Calculations on the (001) surface of Fe3N2 (Pnma) (film 22.0 angstroms in thickness) with DFT-PBEsol yield a computed electronic band gap of 0.00 eV. Calculations on Au4Cu (I4/mmm) with hybrid DFT (HSE06) yield a computed electronic band gap of 0.00 eV. With hybrid DFT (HSE06), we obtain for a thin (001)-oriented layer of Nb3Ti3Zr (with a thickness of about 15 Å, orientation given in the ordered crystal's own axes) a computed electronic band gap of 0.00 eV. With DFT-PBEsol, we obtain for the (100) surface of HfNbAu (P4/nmm) (8.5 Å film) a computed electronic band gap of 0.00 eV. With DFT (r2SCAN), we obtain for Cu5Pt3Co (Fmm2) a computed electronic band gap of 0.00 eV. Calculations on the (010) surface of Au2Ag2AsF (Fdd2) (film 7.1 angstroms in thickness) with hybrid DFT (HSE06) yield a computed electronic band gap of 0.79 eV. With PBEsol+DMFT, we obtain for the (010) surface of GaNiAg2F8 (Cmmm) (film 11.1 angstroms in thickness) a computed electronic band gap of 0.00 eV. Calculations on a 2D slab of ScTaO4 (scandium tantalate) (P2/m) (3-layer-thick film) with HISS+SOC yield a computed electronic band gap of 5.86 eV.